Computed values

Pt<sub>7</sub>Cu in Fm-3m, cubic by DFT (r2SCAN) => Drude plasma energy ħΩ_p 7.14 eV, root-mean-square Fermi velocity 4.85 ×10⁵ m/s, ρλ 5.19 ×10⁻¹⁶ Ω m²
KPb(CO3)2 in C2/c by DFT (r2SCAN) => Drude plasma energy ħΩ_p 2.36 eV, root-mean-square Fermi velocity 3.59 ×10⁵ m/s, ρλ 33.3 ×10⁻¹⁶ Ω m², minimum plasma frequency 0.15 eV, maximum plasma frequency 2.99 eV, resistivity scaling figure of merit ρλ for the best axis 21.0 ×10⁻¹⁶ Ω m²
LaNiCuGa<sub>2</sub> in P4/nmm, tetragonal by DFT (r2SCAN) => Drude plasma energy ħΩ_p 4.54 eV, root-mean-square Fermi velocity 4.41 ×10⁵ m/s, ρλ 11.3 ×10⁻¹⁶ Ω m², minimum plasma frequency 3.42 eV, maximum plasma frequency 5.01 eV, resistivity scaling figure of merit ρλ for the best axis 9.07 ×10⁻¹⁶ Ω m²
Y<sub>6</sub>P<sub>3</sub>TeSe<sub>2</sub> in C2/m, monoclinic by DFT (r2SCAN) => Drude plasma energy ħΩ_p 3.88 eV, root-mean-square Fermi velocity 6.34 ×10⁵ m/s, ρλ 21.8 ×10⁻¹⁶ Ω m², minimum plasma frequency 3.02 eV, maximum plasma frequency 4.35 eV, resistivity scaling figure of merit ρλ for the best axis 18.0 ×10⁻¹⁶ Ω m²
Pt<sub>4</sub>CuZn<sub>8</sub> in Pmm2, orthorhombic by DFT (r2SCAN) => Drude plasma energy ħΩ_p 5.60 eV, root-mean-square Fermi velocity 8.66 ×10⁵ m/s, ρλ 14.3 ×10⁻¹⁶ Ω m², minimum plasma frequency 4.46 eV, maximum plasma frequency 6.85 eV, resistivity scaling figure of merit ρλ for the best axis 9.93 ×10⁻¹⁶ Ω m²
PrCdGa in P-62m, hexagonal by DFT (r2SCAN) => Drude plasma energy ħΩ_p 1.38 eV, root-mean-square Fermi velocity 3.67 ×10⁵ m/s, ρλ 101 ×10⁻¹⁶ Ω m², minimum plasma frequency 0.97 eV, maximum plasma frequency 1.96 eV, resistivity scaling figure of merit ρλ for the best axis 52.3 ×10⁻¹⁶ Ω m²
Ca2Mg3Ag4 in Cmce by DFT (r2SCAN) => Drude plasma energy ħΩ_p 4.74 eV, root-mean-square Fermi velocity 6.57 ×10⁵ m/s, ρλ 15.5 ×10⁻¹⁶ Ω m², minimum plasma frequency 4.34 eV, maximum plasma frequency 5.08 eV, resistivity scaling figure of merit ρλ for the best axis 14.2 ×10⁻¹⁶ Ω m²
LaMgRuIn<sub>3</sub> in Pmma, orthorhombic by DFT (r2SCAN) => Drude plasma energy ħΩ_p 3.81 eV, root-mean-square Fermi velocity 5.16 ×10⁵ m/s, ρλ 18.5 ×10⁻¹⁶ Ω m², minimum plasma frequency 3.24 eV, maximum plasma frequency 4.32 eV, resistivity scaling figure of merit ρλ for the best axis 14.7 ×10⁻¹⁶ Ω m²